SiTe (Cmc2_1)
functional: r²SCAN and r²SCAN+rVV10
remark: signs depend on the cell's orientation
ionic contribution to the electro-optic coefficient r33: 10.6 pm/V
ionic contribution to the electro-optic coefficient r23: 4.33 pm/V
ionic contribution to the electro-optic coefficient r42: 0.80 pm/V
ionic contribution to the electro-optic coefficient r51: -0.28 pm/V
ionic contribution to the electro-optic coefficient r13: -1.05 pm/V